Computed values

NiAsSe (space group P213) was studied in r²SCAN, where its abs(CQ) for As equals 142 MHz, its maximum arsenic nuclear quadrupole resonance (NQR) frequency equals 71.1 MHz, its principal component of the electric field gradient at the selenium site equals 11.7 ×10²¹ V/m² and its η of the EFG at Se equals 0.00. Within r2SCAN+U, FePO4 (space group P63mc, #186) is found to have a NN P–O separation of 1.52 angstrom and a NN Fe–O separation of 1.85 angstrom. Within r2SCAN+rVV10, NaIBr3 (space group P-1, #2) is found to have a CBM effective mass of 2.10 m_e. Y12MgFe6 (space group Im-3) was studied in r²SCAN, where its Fermi-level density of states equals 0.94 per eV per atom.